DFT results

CdSSe4 (space group Pmn21), -0.8% uniaxial strain along [100]; PBE+D3(BJ); mean atomic volume: 30.9 A^3/atom